Ru(0001) (clean surface), isopropoxodimethylaluminium adsorbed on a full inhibitor layer of (dimethylamino)trimethylsilane (bound by SiMe3(NMe2) → SiC5H14N* + ½ H2; 1.9 per nm²), less one molecule per cell,, cell footprint 1.57 nm² by r²SCAN+rVV10 => nearest-neighbour distance from the molecule's C to surface Ru 2.24 Å, nearest-neighbour distance from the molecule's Al to surface Ru 2.57 Å, height of the precursor's Al relative to the undisturbed layer's topmost non-H atom -2.5 Å, net Bader charge of the adsorbed molecule 0.21 e